Simulation summary

With r2SCAN on HSE06 geometries, we obtain for a F(O) center in monoclinic ZrO₂ (charge 0, spin 1/2, on the O site with 3 Zr at a mean 2.09 Å, about C1 symmetry, nucleus: Zr with 7 O at 2.06 to 2.29 Å, 5.73 Å from the atom with the most spin) (remark: hardly checked against measurements for such a metal; the orbital term is left out, and may be large; the isotropic part lacks core polarization; in a test radical the isotropic part was over 25% off the all-electron value) a ⁹¹Zr anisotropic hyperfine coupling constant b (A∥ = a + 2b) of 0.49 MHz. With PBEsol on HSE06 geometries, we obtain for a Ti(Hf) center in ordered Hf₀.₅Zr₀.₅O₂ in Pc (polar orthorhombic phase, Hf and Zr in alternate (001) planes, charge +1, spin 1/2, about C1 symmetry, nucleus: Zr with 7 O at 2.03 to 2.29 Å, 2.29 Å from the atom with the most spin) (remark: hardly checked against measurements for such a metal; a lower, rearranged state exists; the isotropic part lacks core polarization) a ⁹¹Zr anisotropic hyperfine coupling constant b (A∥ = a + 2b) of -0.73 MHz.